DFT results

We ran PET-OMat-S (machine-learned potential) on CdAl2SeTe3 [P1] (+3% uniaxial strain along [010], other dimensions held) and found that its strain-induced change in total energy is 3.511 meV per atom and its σ_uniaxial (tensile > 0) is 1.145 GPa.